Calculated properties

When MnB2 in P6/mmm (-1.5% biaxial strain in the (0001) plane) is calculated with DFT-PBEsol, the ε_⊥ (normal to the (0001) plane) is 1.257 %.
We ran HSE06@PBE on LuGaO3 in P63/mmc (+0.75% shear strain between [0001] and [11-20]) and found that its computed band gap E_g is 4.02 eV.
When tetragonal MgSnO2 in P4mm is calculated with DFT (LDA), the average volume per atom is 16.9 Å³ per atom.
We ran WC on monoclinic ordered Hf0.25Ti0.75O2 in C2/m (+3% biaxial strain in the (100) plane) and found that its computed band gap E_g is 1.84 eV.